Calculated properties

HSE06 run on Ge, antimony-vacancy pair (Sb(Ge)–V(Ge)), at the measured lattice, charge -2, spin 1/2, about Cs symmetry, nucleus: Ge with 3 Ge at 2.48 to 2.53 Å, with the most spin, mean of 2 alike (remark: probably depends on the cell's size; the isotropic part lacks core polarization) finished: isotropic ⁷³Ge hyperfine coupling a = -153 MHz, axial ⁷³Ge hyperfine coupling b (A∥ = a + 2b) = -6.67 MHz